* TiNbCu$_{2}$Sn$_{4}$ in P4mm: r2SCAN colour CIELAB (L*) 80, colour CIELAB (a*) 0.00, colour CIELAB (b*) 3, colour CIELAB (C*) 3
* MgCu$_{2}$Si$_{2}$ in I4/mmm: r2SCAN colour CIELAB (L*) 74, colour CIELAB (a*) -6, colour CIELAB (b*) 6, colour CIELAB (C*) 8
* CaNi2Sn2 in I4/mmm: r2SCAN colour CIELAB (L*) 69, colour CIELAB (a*) 0.00, colour CIELAB (b*) -2, colour CIELAB (C*) 2
* Ni$_{9}$GaSb$_{2}$ in P4/mmm: r2SCAN colour CIELAB (L*) 84, colour CIELAB (a*) 0.00, colour CIELAB (b*) 11, colour CIELAB (C*) 11